Simulation summary

- the reaction Al(CH3)BrCl* → Al(CH3)Cl* + Br* on Al/Sc-terminated Al3Sc(111): RPBE//rev-vdW-DF2 Ea from the adsorbed reactant 0.10 eV, energy of the activated complex relative to the reactant in the gas phase -0.81 eV
- gas-phase reaction [Mg(acac)2]2 → 2 Mg(acac)2, acac: acetylacetonato: a collision-limit estimate on ωB97M(2)//PBE0-D3(BJ) (remark: not checked against measurements) common logarithm of an upper bound on the high-pressure-limit rate constant in s⁻¹ at 200 °C 5.7, common logarithm of an upper bound on the high-pressure-limit rate constant in s⁻¹ at 300 °C 8.1, common logarithm of an upper bound on the high-pressure-limit rate constant in s⁻¹ at 400 °C 9.8
- diamond cubic Si (space group Fd-3m), tellurium substitutional complexed with a boron substitutional, net charge 0, Cs with pseudo-C3v symmetry: HSE06 at r2SCAN's lattice mean bond length d_B–Si from the defect B to its 3 nearest Si atoms (64-atom host supercell, 1×1×1 k-mesh) 2.072 Å
- hydroxylated ZrO2(-111) in the monoclinic phase, with 4.5 bridging OH/nm², reaction [C6H6N]* + Hf(NMe2)4 → NMe2* + [C6H6N]Hf(NMe2)3* (Hf(NMe2)4 = tetrakis(dimethylamido)hafnium) at a full inhibitor layer of aniline (bound by aniline + OH* → C6H6N* + H2O; 2.3 per nm²), 1.33 nm² surface unit cell: rev-vdW-DF2//r2SCAN+rVV10 (remark: not checked against measurements; from a constrained structure, not a true saddle; the top may be a constrained point on the way into the layer) saddle-point energy relative to the isolated reactants -0.32 eV
- gas-phase dissociative ionization e⁻ + ZrEtCl → ZrCl + C2H5⁺ + 2 e⁻: r2SCAN-D4//ωB97X-D3(BJ) (remark: not checked against measurements; a ground state's spin is unsure) thermodynamic energy threshold E_thr at 0 K 11.06 eV
- single Ag_Si defect 1.9 Å beneath the Si-terminated TaSi2(10-12) surface: RPBE on rescaled rev-vdW-DF2 geometries (remark: the same calculation in rev-vdW-DF2 missed its lab check on pure metals) Ag-for-Si substitution energy vs. solid silver and silicon 2.53 eV, segregation energy E_seg with respect to the same type of site at a depth of 4.2 Å (negative if this site is favoured) 0.16 eV
- RhHCl2 adsorbed on Al/Rh-terminated RhAl(110): rev-vdW-DF2 (remark: this method missed its lab check) ΔEf (vs. Rh(s), HCl(g), H2(g)) -1.82 eV
- the reaction TiCl2* → TiCl* + Cl* on Si-terminated TiSi(210) (axes b < c < a): rev-vdW-DF2 breaking Ti-Cl bond distance at the TS 3.78 Å, imaginary frequency of the transition state (magnitude, rigid slab) 24 cm^-1, net Bader charge of the adsorbate at the transition state -0.31 e, ZPE correction to the forward barrier -0.02 eV
- MoO(EtCp) adsorbed on Mo(110): rev-vdW-DF2 Mo-O bond length of the adsorbed species 2.07 Å
- amorphous InGaZnO4 of low density (5.24 g/cm³), O atom (neighbours Ga at 1.80 Å (which has 4 O), Zn at 1.91 Å (2 O), In at 2.12 Å (5 O); 3.22 Å from the defect) at an O vacancy (charge 0; the missing O was bonded to 2 In, 1 Ga and 1 Zn; nearest metals Ga at 1.6 Å, Zn at 1.7 Å, In at 2.5 Å, In at 3.2 Å and Ga at 3.8 Å): r2SCAN meta-GGA (remark: not checked against measurements; a learned potential made the glass; with the core hole its sign may differ) initial-state O 1s core-level binding energy shift relative to the O average in the defect-free film -0.62 eV, ΔEB(O 1s, initial state) with respect to the same site in the defect-free cell -0.44 eV
- Pca2₁ Hf0.5Zr0.5O2 with 3.12% Ca on cation sites, compensated by vacancies on 1.56% of O sites, film orientation (111), biaxial strain 0%, one Zr16Hf15CaO63 SQS, switching path: uniform, polar ↔ spacer layer swap: DFT-LDA (remark: the same calculation in r2SCAN+rVV10 missed its lab check; real films switch at far lower fields) theoretical intrinsic coercivity from the steepest slope of the polarization-reversal path, forward 9.6 MV/cm, intrinsic coercive field from the maximum slope of the switching path, backward 9.7 MV/cm
- Ga vacancy with 3 added H near the amorphous HfO2/amorphous InGa3Zn2O8 interface, d_int = 3.0 Å (in a-InGa3Zn2O8, from interface #1): HSE06 hybrid DFT (remark: one site in one model) net spin magnetic moment in charge state +3 1 Bohr magnetons, largest atomic Hirshfeld spin population, on O, charge state +3 0.48 Bohr magnetons
- hydrogen outdiffusion at silicon-terminated tetragonal MoSi2(112), hydrogen at 1.2 atoms/nm², resurfacing from the most favorable site at most 2.15 Å deep to the most favorable surface site: rev-vdW-DF2 (remark: not checked against measurements) effective barrier for the overall process, ZPE not included 0.47 eV, change in the energy barrier on including zero-point energy -0.03 eV, pre-exponential factor k0 of the rate coefficient at 300 °C 9.8e+12 s⁻¹
- elementary step CNH2* → CNH* + H* at the Al/Ni-terminated (110) surface of NiAl: r2SCAN+rVV10//rev-vdW-DF2 (remark: the same calculation in rev-vdW-DF2 missed its lab check) Ea from the adsorbed reactant 1.25 eV
- magnesium oxide (MgO) (space group Fm-3m), titanium-on-magnesium substitution complexed with a boron-on-magnesium substitution, charge +2, C1 but nearly Cs symmetry, atom: the defect's B, with 3 O and 3 Mg as neighbours: r2SCAN meta-GGA Einstein frequency along the stiffest axis (all other atoms fixed) 1015 cm^-1, second-highest vibrational wavenumber from the single-atom partial Hessian (all other atoms frozen) 1005 cm^-1, Einstein wavenumber along the softest principal axis (all other atoms fixed) 656 cm^-1
- non-crystalline Al2O3 carrying 7.2 OH per nm² of surface, intact adsorbed GaEt3, adsorbate coverage of 0.90 per nm²: r2SCAN on r2SCAN+rVV10 geometries (remark: one small patch, and a learned potential made the glass; the surface is metastable, as it has a lower form) adsorbate-induced VL shift vs. the surface before adsorption 0.34 eV